tantalum monophosphide (P-6m2), biaxially strained by -1.5% in the (11-20) plane / DFT (r2SCAN) / mean density of states in a window of roughly ±0.2 eV centred on E<sub>F</sub> 0.143 states/eV per atom / total energy per atom referenced to zero strain 9.788 meV atom⁻¹ / avg. in-plane stress (+ = tension) -6.405 GPa
FeCoNi<sub>2</sub>B<sub>2</sub> (Fmm2), +2.4% axial strain in the [010] direction / DFT (PBEsol) / mean density of states in a window of roughly ±0.2 eV centred on E<sub>F</sub> 0.912 states/eV per atom / DOS spin polarization near E<sub>F</sub> -34.65 % / maximum atom-resolved spin moment 1.927 μB / total energy per atom referenced to zero strain 3.545 meV atom⁻¹ / axial stress under uniaxial loading (tensile positive) 5.721 GPa
NbIr (P4/mmm) / DFT (r2SCAN) / mean density of states in a window of roughly ±0.2 eV centred on E<sub>F</sub> 0.777 states/eV per atom / average electron speed at the Fermi level 6.417 10⁵ m/s
dinickel phosphide (P-62m), fixed Mn<sub>2</sub>P cell / PW91 / mean density of states in a window of roughly ±0.2 eV centred on E<sub>F</sub> 0.697 states/eV per atom